Calculated properties

[CCSD(T)//ωB97X-D3(BJ)] gaseous Mg(OAc)2, name: bis(acetato)magnesium (remark: not checked against measurements; the ion is at best metastable): adiabatic electron affinity (EA_a) = -0.11 eV, anion vertical electron detachment energy (VEDE) = 0.79 eV
[PW6B95-D3(BJ)//ωB97X-D3(BJ)] gas-phase abstraction Ir(acac)(cod) + CH3 → Ir(cyclo[CH2CH2CHCHCH2CHCHCH])(acac) + CH4, acac: acetylacetonate, cod: 1,5-cyclooctadiene (remark: the same calculation in ωB97M-V missed its lab check on transition metals' reaction enthalpies): 298 K reaction enthalpy = -66.2 kJ/mol
[rev-vdW-DF2] reaction Ti(CH3CH(CH3)O)* → Ti* + CH3CH(CH3)O* on Si/Ti-terminated C54-TiSi2(131) (axes a < b < c): Ti-O bond length in the transition state (breaking bond) = 3.16 Å, magnitude of the imaginary frequency at the transition state in the rigid-slab approximation = 20 cm^-1, Bader charge on the adsorbate in the transition state (net) = 0.38 e, ΔE_ZPE‡ for the forward reaction = -0.01 eV
[RPBE//r2SCAN+rVV10] otherwise H-covered 3C-SiC(001)-2×1, reaction H(g) + CH3* → CH2* + H2(g) (abstraction by a radical) at a surface Si atom, a neighbouring Si bears H, 1.52 nm² cell (remark: r2SCAN+rVV10 missed its lab check on barriers; a lower path may exist): ETS − E(separated reactants) = 0.26 eV, Ea,rev (from adsorbed products) = 0.63 eV
[r2SCAN+rVV10] isolated Ta adatom on Rh(110) (remark: this method missed its lab check on metal adatoms; the adatom is metastable, as it's lower once it enters or rearranges the surface; the slab's magnetism may be an artefact): adatom binding energy relative to the free atom (negative = bound) = -8.755 eV
[r2SCAN+rVV10] polar Pca2₁ HfO2 containing Gd on 12.5% of cation sites together with compensating O-site vacancies on 3.12% of O sites, (111) film at -2% biaxial strain, one quasi-random Hf28Gd4O62 cell, uniform polarization reversal with oxygen crossing the cation planes, through Pbcm: mean distance moved by the anions relative to the cations = 0.769 Å, anion effective charge Z_eff averaged over its displacement = -2.01 e
[rev-vdW-DF2] AlH(CH3)/IrAl(110) adsorption system (Al/Ir-terminated, 3.9 Al/nm² preadsorbed), 1.02 nm² cell (remark: this method missed its lab check on clean surfaces; an adsorbed state may be short-lived; a bond is so stretched that an adsorbate may be little more than its pieces; the clean surface was searched harder than the layer): change in E_ads with respect to the pristine surface (positive = less strongly bound) = 1.11 eV
[PBEsol on HSE06 geometries] zircon (ZrSiO4), P dopant on a Si site, charge -2, spin 1/2, about C1 symmetry, nucleus: Si with 4 O at 1.66 to 1.74 Å and 1 P at 2.45 Å, 2.45 Å from the atom with the most spin (remark: this charge is never the stable one; the isotropic part lacks core polarization): ²⁹Si isotropic hyperfine coupling constant = -38.8 MHz, ²⁹Si anisotropic HFCC A_aniso (A∥ = A_iso + 2A_aniso) = -4.13 MHz
[r2SCAN] P replacing Rh at the coincidence interface of RhAl(110) with O-terminated α-quartz SiO2(0001), one solute atom per 1.25 nm², matched at 10:6 surface cells, rotated by 0°, SiO2 strained by 0.9% and -1.1% (remark: not checked against measurements; an idealized interface, with no sites tried inside the SiO2; the partner has distorted): minimum segregation energy over all sites, relative to a substitutional site in bulk RhAl (negative if bound) = -6.40 eV
[r2SCAN] C (space group Fd-3m), substitutional Be dopant complexed with a substitutional O dopant, net spin 1 μB at charge +1 and 0 μB at charge 0 (remark: such energies were too low in their lab check): Eem for electron capture at q = +1 (vertical, if radiative) = 4.02 eV, vertical optical transition energy for hole ionization at q = +1 = 0.34 eV
[r2SCAN] heavily doped InSb (F-43m) with 6.25% substitution of Sb by Bi ([Bi] = 9.0×10²⁰ cm⁻³), periodic array of neutral dopants, at the undoped r2SCAN+rVV10 lattice (remark: not checked against measurements): mean lattice strain Δa/a on cell relaxation = 0.184 %, ratio of linear lattice strain to dopant concentration, ε/N = 2.04 Å^3, calculated change in Eg due only to the lattice strain from the dopants = -0.034 eV
[HISS] O dangling bond (backed by three Hf) with added H near the interface of amorphous HfO2 on monolayer WS2, 1.5 Å into the amorphous HfO2 from interface 2 (remark: one site in one model; the defect moves or rebonds away from this site; a lower structure may be missing; not checked against measurements): atomic H binding energy (positive if bound), EF at the VBM of single-layer WS2 = 4.64 eV
[r2SCAN+rVV10] GaF3 (01-12) facet at its site of sixfold coordination, top Ga atom (originally bonded to 6 F) carrying 2 HCOO (the surface has 2 F fewer), 2.01 nm² cell (remark: a state may be metastable): Bader atomic charge of Ga = 2.19 e, net Bader charge of all ligands = -1.22 e, outward displacement Δz of the gallium atom = -0.06 Å, shortest Ga–surface bond length = 1.86 Å, remaining surface coordination of the Ga atom, ligands excluded = 4
[r2SCAN+rVV10] amorphous GeS2, reaction Ge-S + HCl → Ge-Cl + H-S of one molecule with one Ge-S bond, at one 2.27 Å bond picked as typical, with the attacked Ge bonded to 4 S, and the leaving S to 2 Ge at an angle of 82° to the bond, in the product (remark: a learned potential made the glass): QTAIM charge of the attacked Ge center = 1.48 e, partial charge (Bader) on the leaving S = -0.30 e, partial charge (Bader) on the molecule's Cl = -0.55 e, q_Bader(transferred H) = -0.01 e
[PBEsol] isolated Si adatom on W(100) (remark: not checked against measurements): adatom binding energy relative to the free atom (negative = bound) = -7.272 eV
[r2SCAN+rVV10 on rev-vdW-DF2 geometries] unmodified nickel (111), ordered monolayer of the thiol C12H10S (R-SH → RS* + ½ H2, R = biphenyl-4-yl), 3.21 molecules per nm², 1 per cell (remark: this kind of calculation missed its lab check; such changes were mostly too negative): Φ_coated − Φ_uncoated = -1.28 eV